Calculations on Ge₂SbGaTe₅ [No. 156] with DFT (LDA) (remark: doubtful: it includes the strain energy of another functional's geometry) yield a ΔE_f of -0.10 eV per atom.
With DFT-r2SCAN, we obtain for MgHgF₃ [No. 221] a ΔE_f of -2.65 eV per atom.
With r2SCAN+rVV10, we obtain for ordered As₀.₅Sb₀.₅Ta₀.₂₅Nb₀.₇₅Ge [No. 107] (remark: doubtful: it includes the strain energy of another functional's geometry) a ΔE_f of -0.39 eV per atom.
With BLYP, we obtain for In₄LiF₅ [No. 166] (remark: doubtful: it includes the strain energy of another functional's geometry) a ΔE_f of -1.81 eV per atom.
Calculations on nickel oxide [No. 129] with DFT (LDA) yield a ΔE_f of -0.72 eV per atom. When NiO (Fm-3m) is measured, the formation enthalpy is -239.7 kJ/mol (298.15 K).
With DFT-PBE, we obtain for FePtPdNi [P2/m] a ΔE_f of -0.12 eV per atom.
With PET-MAD-S 1.6 (machine-learned potential), we obtain for Cd4Se3Te [Cm] a ΔE_f of -0.71 eV per atom.
Calculations on CaCoCl₅ [No. 15] with DFT-PBEsol yield a ΔE_f of -1.31 eV per atom.
With DFT (LDA), we obtain for CoPt₂NiGe₄ [No. 6] (remark: doubtful: it includes the strain energy of another functional's geometry) a ΔE_f of -0.45 eV per atom.
Calculations on K3NbO8 [I-42m] with DFT-PBEsol yield a ΔE_f of -1.50 eV per atom.
With DFT-PBEsol, we obtain for TaFe6Si6 [P6/mmm] (remark: not the ground state; doubtful: it includes the strain energy of another functional's geometry) a ΔE_f of -0.51 eV per atom.
With DFT-PBEsol, we obtain for YLuAl₄C₄ [No. 83] a ΔE_f of 0.21 eV per atom.
With PBE+U, we obtain for VOF [P21] a ΔE_f of -2.85 eV per atom.
With PBE+D3(BJ), we obtain for HfZrSnSe6 [P3m1] a ΔE_f of -1.01 eV per atom.
With DFT-r2SCAN, we obtain for titanium phosphide [No. 187] (remark: doubtful: it includes the strain energy of another functional's geometry) a ΔE_f of -1.11 eV per atom. When TiP (hexagonal, P63/mmc) is measured, the formation enthalpy is -283 kJ/mol, or -1.47 eV/atom (298 K).
With DFT-PBEsol, we obtain for ordered In₀.₂Ga₀.₆Al₀.₂P [No. 160] a ΔE_f of -0.38 eV per atom.
With PET-OMAD-S (machine-learned potential), we obtain for ZnSiP2 [P3m1] a ΔE_f of -0.19 eV per atom. In the lab, ZnSiP2 (I-42d) shows a formation enthalpy of -123.9 kJ/mol, or -0.321 eV/atom.
With PET-MAD-S 1.6 (machine-learned potential), we obtain for InGa₂N₃ [No. 156] a ΔE_f of -0.41 eV per atom.
Calculations on ordered Hf₀.₇₅Zr₀.₂₅S₂ [No. 111] with RPBE (remark: doubtful: it includes the strain energy of another functional's geometry) yield a ΔE_f of -1.21 eV per atom.
With MACE-MPA-0 (machine-learned potential), we obtain for CdZn3Se4 [Pm] a ΔE_f of -0.69 eV per atom.
With rev-vdW-DF2, we obtain for TePF [P-6m2] a ΔE_f of -0.10 eV per atom.
With AM05, we obtain for LaOs4Bi12 [Im-3] (remark: doubtful: it includes the strain energy of another functional's geometry) a ΔE_f of 0.17 eV per atom.
With DFT-PBE, we obtain for InSbO₂S₂ [No. 65] a ΔE_f of -0.70 eV per atom.
Calculations on NbTiSi4 [F222] with DFT-PBE yield a ΔE_f of -0.55 eV per atom.